{"formula": "PdPtLa2AsP", "sg": "Cm", "xc": "DFT-r2SCAN", "mean distance from P to its 3 nearest neighbours [Å]": 2.433, "mean distance from As to its 3 nearest neighbours [Å]": 2.556}
{"formula": "P2Se3", "sg": "C2/m", "xc": "HSE06+D3", "mean distance from P to its 3 nearest neighbours [Å]": 2.384}